Computed values

zinc-blende SiGe [F-43m], (110) surface, 6.0 Å film, hydrogen-capped | RPBE | E_vac − E_CBM: 3.11 eV
silver bismuth oxide (AgBiO2) [C2/m, monoclinic], (010)-oriented surface, film thickness 5.3 Å | DFT (LDA) | E_vac − E_CBM: 3.81 eV
magnesium cadmium zinc telluride (MgCd2Zn2Te5) [R3m, rhombohedral], (11-20)-oriented surface, film thickness 6.7 Å | DFT-r2SCAN | E_vac − E_CBM: 3.42 eV
Pb3Se2Te [I4/mmm], (110) surface, 12.5 Å film | DFT-PBEsol | E_vac − E_CBM: 3.74 eV
tungsten telluride (WTe2), isolated sheet | DFT-PBE | E_vac − E_CBM: 3.59 eV
cubic AlSb, (110)-oriented surface, film thickness 8.7 Å | RPBE | E_vac − E_CBM: 4.06 eV [measured: electron affinity = 3.6 eV (single crystal, (110) face, 300 K)]
InGa2As3 [P3m1], (11-20) surface, 8.4 Å film | DFT-PBE | E_vac − E_CBM: 3.97 eV
gallium aluminum nitride (GaAl3N4) [Cm, monoclinic], (010)-oriented surface, film thickness 6.3 Å | HSE06@PBE | E_vac − E_CBM: 2.93 eV